DFT results

| Compound | Space group | Functional | Remark | Harmonic mean of the directional hole effective masses [m_0] |
|---|---|---|---|---|
| monoclinic Ga6Se5S | Cm | rev-vdW-DF2 | - | 0.220 |
| LiAlHf2O6 | Pmm2 | PW91 | doubtful | 1.899 |